DFT results

formula & symmetry & system & functional & result \\
\hline
ScSbO$_{3}$ & Pnma & (001) facet & r²SCAN & valence band maximum below the vacuum level 5.41 eV \\
CeThO$_{4}$ & P6$_{3}$mc & - & r2SCAN+rVV10 & mean atomic volume 13.9 A^3/atom \\